Crystal, Symmetry, Theory, Result
Pd5SnSb, P4/mmm, DFT-r2SCAN, electric field gradient Vzz at Sn -2.08 ×10²¹ V/m²; Sn quadrupolar asymmetry parameter ηQ 0.00; electric field gradient Vzz at Sb -3.56 ×10²¹ V/m²; Sb quadrupolar asymmetry parameter ηQ 0.00; absolute value of eQV_zz/h at the antimony nucleus 46.8 MHz; highest NQR transition frequency for Sb 14.0 MHz
NH4V(NH3)O(PO4), P21, r2SCAN+U+rVV10, ⟨q_Bader⟩(V) 2.12 e; ⟨q_Bader⟩(P) 3.87 e; ⟨q_Bader⟩(O) -1.38 e; ⟨q_Bader⟩(N) -1.20 e; ⟨q_Bader⟩(H) 0.48 e